Simulation summary

Q: What does HSE06 hybrid DFT give for hydrogen interstitial defect in amorphous In-Ga-Mg oxide of metal composition In:Ga:Mg = 1:1:1 (independent structural model 4 with 154 atoms) (remark: a learned potential made the glass; the activation energy is too high, to judge by measurements on In-Ga-Zn oxides)?
A: The minimax barrier for long-range diffusion starting at the lowest-energy site, charge state +1 is 1.45 eV.

Task: estimate the DD-PBE0 result for interstitial H in amorphous In-Hf-O with an In/Hf atomic ratio of 5/1 (independent structural model 5 with 155 atoms) (remark: a learned potential made the glass; the activation energy is too high, to judge by measurements on In-Ga-Zn oxides).
Answer: minimax barrier for long-range diffusion starting at the lowest-energy site, charge state +1 1.19 eV

Task: estimate the HISS result for hydrogen interstitial defect in amorphous In-Al-Zn oxide of metal composition In:Al:Zn = 3:1:2 (independent structural model 3 with 154 atoms) (remark: a learned potential made the glass; the activation energy is too high, to judge by measurements on In-Ga-Zn oxides).
Answer: minimax barrier for long-range diffusion starting at the lowest-energy site, charge state +1 1.66 eV